KFeHBP2O9 (P-1): calculated and measured properties

Density
- calculated, r²SCAN+U: 3.03 g/cm³
- lab: 3.031 g/cm³ (triclinic, single crystal, calculated from X-ray cell)